{"formula": "C40-VSi2(0001)/F (7 nm⁻²)/C40-VSi2(0001) structure", "case": "stack order bottom → top, close-packed rows ∥", "xc": "DFT (PBEsol)", "remark": "the same calculation in r2SCAN missed its lab check; an idealized interface; a lower structure may exist", "smallest work of separation among the possible fracture planes [J/m2]": 1.67}
{"formula": "Σ3(110)/(114)[1-10] asymmetric tilt boundary of body-centered cubic molybdenum", "xc": "DFT (r2SCAN)", "remark": "not checked against measurements", "work of separation per unit area [J/m2]": 4.64}
{"formula": "Σ5 [001] asymmetric tilt CSL boundary joining the (670) and (9-20) planes in fcc copper", "xc": "DFT (PBEsol)", "remark": "not checked against measurements", "work of separation per unit area [J/m2]": 2.90}
{"formula": "(1 1 10)[1-10] symmetric tilt boundary of C11b-WSi2", "xc": "RPBE", "remark": "not checked against measurements", "work of separation per unit area [J/m2]": 2.66}
{"formula": "C54 TiSi2(001)/C/C54 TiSi2(001) stack with an interfacial C coverage of 6.8 atoms/nm²", "case": "stacking order from bottom to top, parallel close-packed directions, axes chosen so that a < b < c", "xc": "DFT (r2SCAN)", "remark": "this method missed its lab check; an idealized interface; a lower structure may exist", "smallest work of separation among the possible fracture planes [J/m2]": 2.08}
{"formula": "the Σ55 (9-52)[11-2] symmetric tilt grain boundary in fcc Ir", "xc": "RPBE", "remark": "not checked against measurements", "work of separation per unit area [J/m2]": 3.71}
{"formula": "O at 3.5 atoms per nm² sandwiched between hcp Ru(10-10) leads", "case": "stack order bottom → top, close-packed rows ∥", "xc": "DFT (PBEsol)", "remark": "the same calculation in r2SCAN missed its lab check; an idealized interface", "smallest work of separation among the possible fracture planes [J/m2]": 5.29}
{"formula": "Σ77 (645)[11-2] symmetric tilt grain boundary in fcc Rh", "xc": "DFT (r2SCAN)", "remark": "not checked against measurements", "work of separation per unit area [J/m2]": 3.67}
{"formula": "Σ7 (21-30) twin boundary in WC-type TaN", "xc": "DFT (PBEsol)", "remark": "not checked against measurements; a lower structure may exist", "work of separation per unit area [J/m2]": 5.13}
{"formula": "Σ11 (332)[1-10] symmetric tilt grain boundary in rock-salt TiN", "xc": "RPBE", "remark": "not checked against measurements", "work of separation per unit area [J/m2]": 2.62}
{"formula": "the (10-13)[1-210] symmetric tilt grain boundary in hcp Os", "xc": "DFT (r2SCAN)", "remark": "not checked against measurements", "work of separation per unit area [J/m2]": 6.88}
{"formula": "Σ83 (119)[1-10] symmetric tilt grain boundary in diamond-cubic Si", "xc": "hybrid DFT (HSE06)", "remark": "not checked against measurements; a lower structure may exist; may depend on the cell's size", "work of separation per unit area [J/m2]": 2.47}
{"formula": "CsCl-type IrAl(110)/3.2 O atoms per nm²/CsCl-type IrAl(110) junction", "case": "stack order bottom → top, close-packed rows ∥", "xc": "DFT (r2SCAN)", "remark": "this method missed its lab check; an idealized interface; the parted faces rebuild", "smallest work of separation among the possible fracture planes [J/m2]": 3.75}
{"formula": "Al-Al contact between fcc (111) faces with interfacial C at 8 at/nm²", "case": "layers listed bottom to top, parallel close-packed rows, the two electrodes aligned", "xc": "DFT (PBEsol)", "remark": "the same calculation in r2SCAN missed its lab check; an idealized interface; the parted faces rebuild", "smallest work of separation among the possible fracture planes [J/m2]": 2.36}
{"formula": "the (013) twin boundary in MnP-type NiSi", "xc": "DFT (PBEsol)", "remark": "not checked against measurements; the work of separation may be too high; may not be converged", "work of separation per unit area [J/m2]": 3.52}
{"formula": "Σ3 (111) twin boundary in B20 CoSi", "xc": "DFT (PBEsol)", "remark": "not checked against measurements", "work of separation per unit area [J/m2]": 3.65}
{"formula": "the C11b MoSi2(110) / 2.8 O atoms per nm² / C11b MoSi2(110) junction", "case": "listed from the bottom up, close-packed rows parallel", "xc": "DFT (r2SCAN)", "remark": "this method missed its lab check; an idealized interface", "smallest work of separation among the possible fracture planes [J/m2]": 2.78}
{"formula": "(10-15)[1-210] symmetric tilt grain boundary in hcp Zr", "xc": "RPBE", "remark": "not checked against measurements; the work of separation may be too high; may not be converged; may depend on the cell's size", "work of separation per unit area [J/m2]": 2.53}
{"formula": "β-Sn (503)[010] symmetric tilt grain boundary", "xc": "RPBE", "remark": "not checked against measurements; the work of separation may be too high; the cut leaves faces that lie above the crystal's plain ones; may depend on the cell's size; the boundary is a wide layer", "work of separation per unit area [J/m2]": 0.44}
{"formula": "Σ3(44-5)/(-2-27)[1-10] asymmetric tilt boundary of body-centered cubic tungsten", "xc": "DFT (r2SCAN)", "remark": "not checked against measurements", "work of separation per unit area [J/m2]": 6.67}
{"formula": "Σ83 coincidence site lattice (735)[11-2] symmetric tilt boundary in fcc Au", "xc": "DFT (r2SCAN)", "remark": "not checked against measurements", "work of separation per unit area [J/m2]": 1.64}
{"formula": "Σ9 (552)/(-1-12)[1-10] asymmetric tilt grain boundary in CsCl-type RhAl", "xc": "DFT (PBEsol)", "remark": "not checked against measurements", "work of separation per unit area [J/m2]": 3.12}
{"formula": "Σ13 (31-40) twin boundary in WC-type WC", "xc": "DFT (PBEsol)", "remark": "not checked against measurements", "work of separation per unit area [J/m2]": 5.10}
{"formula": "the Σ3 (55-1)/(117)[1-10] asymmetric tilt grain boundary in fluorite NiSi2", "xc": "DFT (r2SCAN)", "remark": "not checked against measurements; the cut leaves faces that lie above the crystal's plain ones", "work of separation per unit area [J/m2]": 2.28}